First-principles data

Formula	Symmetry	System	Method	Result
NiAg2Cu4	I4mm	12 GPa	PBEsol	volume 11.9 Å³ per atom
LuPrSn6	P4/mmm	(001)-plane biaxial strain: +1.6%, cell clamped out of plane	r2SCAN	net moment 0.32 μB per atom